DFT results

crystal	space group	method	result
SnCoY	Pnma, #62	r2SCAN	magnetisation 0.00 T; size of the spin polarisation at Fermi level 0.0 %; lead of parallel spins over the best other order -55 meV per magnetic atom
NiVO3	P-1	r²SCAN+U	magnetisation 0.00 T
Ca₄Na	P6₃/mmc, #194	r²SCAN+rVV10	magnetisation 0.00 T